At the PET-OMAD-S (machine-learned potential) level, indium gallium nitride (In₂Ga₃N₅) (space group R3m) shows a formation energy per atom of -0.30 eV atom⁻¹.